At the transition-state theory on r2SCAN+rVV10 level, MoCl5 adsorbed on a full inhibitor layer of (dimethylamino)trimethylsilane (bound by SiMe3(NMe2) + H* → SiC3H9* + C2H7N; 3.1 per nm²), less one molecule per cell, on hydroxylated monoclinic HfO2(-111) surface with 2.3 terminal and 2.3 bridging OH groups per nm² (1.31 nm² of surface per supercell) (remark: not checked against measurements; the reference layer relaxed to a lower form; with estimated vibrations) shows an Arrhenius desorption activation energy of the intact molecule at 400 °C of 1.32 eV, a log10 of the desorption prefactor of the molecularly adsorbed species in s⁻¹ at 400 °C of 19.1, a log10 k_des (k_des in s⁻¹) for desorption of the intact molecule at 250 °C of 6.4, a log10 k_des (k_des in s⁻¹) for desorption of the intact molecule at 400 °C of 9.2 and a log10 k_des (k_des in s⁻¹) for desorption of the intact molecule at 550 °C of 11.0.

At the transition-state theory on r2SCAN+rVV10 level, HfCl4 adsorbed on a full inhibitor layer of (dimethylamino)dimethyl(octyl)silane (bound by SiMe2(nOct)(NMe2) + H* → SiC10H23* + C2H7N; 2.8 per nm²), less one molecule per cell, on amorphous SiO2 surface with an OH density of 4.1 nm⁻² (1.45 nm² of surface per supercell) (remark: not checked against measurements; one patch of a glass that a learned potential made; the reference layer relaxed to a lower form; the slab has a lower form; with estimated vibrations) shows an Arrhenius desorption activation energy of the intact molecule at 250 °C of 0.96 eV, a log10 of the desorption prefactor of the molecularly adsorbed species in s⁻¹ at 250 °C of 17.5, a log10 k_des (k_des in s⁻¹) for desorption of the intact molecule at 150 °C of 6.1, a log10 k_des (k_des in s⁻¹) for desorption of the intact molecule at 250 °C of 8.3 and a log10 k_des (k_des in s⁻¹) for desorption of the intact molecule at 350 °C of 9.7.